Computed values

formula; symmetry; method; result
InAl2Te3; No. 12; r2SCAN+D4; volume 33 A^3/atom
Rb2LuScS4; No. 164; HISS; calculated bandgap energy 3.5 eV